Computed values

With DFT-PBEsol, we obtain for ordered In0.5Al0.5P in P3m1 (uniaxial strain ∥ [1-100]: +3%) a mean transverse strain of -0.792 %. Calculations on ScGe2SbTe5 in P3m1 (uniaxial strain ∥ [1-100]: +0.8%) with rev-vdW-DF2 yield a mean transverse strain of -0.218 %. Calculations on ordered Ta0.5Nb0.5MoCo4 in P3m1 (uniaxial strain ∥ [1-100]: +2%) with DFT-PBEsol yield a mean transverse strain of -0.519 %. With DFT-PBEsol, we obtain for NaMnSb in P4/nmm (uniaxial strain ∥ [110]: -2%) a mean transverse strain of 0.540 %. With DFT-PBE, we obtain for LaAgTa2O7 in I-4m2 (uniaxial strain ∥ [110]: +2%) a mean transverse strain of -0.705 %. Calculations on NbMo3C2N2 in P3m1 (uniaxial strain ∥ [11-20]: -0.8%) with DFT-PBEsol yield a mean transverse strain of 0.181 %. With DFT (LDA), we obtain for Zr10SiAsSb6 in P-31m (-1% uniaxial strain along [0001]) a mean transverse strain of 0.241 %. With DFT-r2SCAN, we obtain for Nb2MoO6 in P42/mnm (-0.75% uniaxial strain along [001]) a mean transverse strain of 0.226 %.